formula & symmetry & theory & remark & result \\
\hline
InCs$_{2}$I$_{5}$ & I4mm & r²SCAN+rVV10 shifted to the HSE06 gap & - & refractive index at 589 nm (E ⊥ c) 2.09; real part of the refractive index for E ∥ c at 589 nm 1.95 \\
Zn$_{2}$Ni$_{4}$La & I4/mmm & r2SCAN & - & avg. Bader vol. (La) 18.7 Å³; avg. Bader vol. (Ni) 13.6 Å³; avg. Bader vol. (Zn) 12.9 Å³ \\
PtCo$_{3}$ & Imm2 & r2SCAN & metallic, and in good metals electrons carry most of the heat & Pugh's ratio B/G 2.27; longitudinal speed of sound 5.33 km s⁻¹; transverse wave speed c$_{T}$ 2.81 km s⁻¹; v$_{m}$ 3.14 km s⁻¹; Debye temperature (Θ$_{D}$) 408 K; minimum lattice thermal conductivity 1.2 W/m-K \\
InZnCa$_{4}$ & C2/c & r2SCAN & - & average partial charge on calcium by Bader partitioning 1.21 e; average partial charge on zinc by Bader partitioning -1.89 e; average partial charge on indium by Bader partitioning -2.94 e \\
CoLi$_{2}$P$_{2}$O$_{7}$ & C2/c & r²SCAN+U & - & distance between the nearest phosphorus and oxygen atoms 1.49 angstrom; distance between the nearest lithium and oxygen atoms 1.89 angstrom; distance between the nearest cobalt and oxygen atoms 1.98 angstrom \\
ordered inverse spinel MnMg$_{2}$O$_{4}$ & - & r²SCAN+U & - & average partial charge on magnesium by Bader partitioning 1.75 e; average partial charge on manganese by Bader partitioning 2.01 e; average partial charge on oxygen by Bader partitioning -1.38 e \\
RuBr4 & P2/m & r²SCAN+rVV10 & - & hole eff. mass (b direction) 3.0 m_0; hole mass 4° off [101] 5.8 m_0; hole mass 7° off [10$\bar{1}$] 9.5 m_0 \\
NbLaGe & P4/nmm & r2SCAN & - & saturation magnetic polarisation J$_{s}$ 0.11 T; spin polarisation P(E$_{F}$) 48 % \\
SbSe$_{2}$ & R$\bar{3}$m & r²SCAN+rVV10 & - & antimony 5s density of states at the Fermi energy per eV per antimony atom 0.39; antimony 5p density of states at the Fermi energy per eV per antimony atom 0.052; selenium 4p density of states at the Fermi energy per eV per selenium atom 0.71 \\
Pt$_{5}$Ti$_{4}$Mg & P4/mmm & r2SCAN & - & formation energy -0.98 eV per atom \\
HgCuAg$_{2}$Cl$_{6}$ & P1 & r²SCAN+rVV10 & - & E(VB) − E(VB−1) in the spin channel of the valence-band maximum 0.02 eV \\
TiFe$_{2}$O$_{5}$ & Cmc2$_{1}$ & r²SCAN+U & - & E(VB) − E(VB−1) in the spin channel of the valence-band maximum 0.00 eV \\